{"formula": "Al8Te4Se3S", "case": "sheet", "xc": "DFT (PBEsol)", "harmonic mean of the directional hole effective masses [m_e]": 0.216}
{"formula": "AlGa3As3P", "sg": "R3m, #160", "xc": "PET-MAD-S 1.6 (machine-learned potential)", "atomic volume [Å3/atom]": 22.2}
{"formula": "tetragonal HfH2", "case": "W-for-Hf substitution, 1 of 16 replaced", "xc": "DFT-LDA", "remark": "doubtful: it includes the strain energy of another functional's geometry", "ΔE_sub [eV]": 2.78}
{"formula": "chalcopyrite AgInSe2", "case": "Zn-for-Ag substitution, 1 of 8 replaced", "xc": "DFT (PBE)", "ΔE_sub [eV]": -0.23}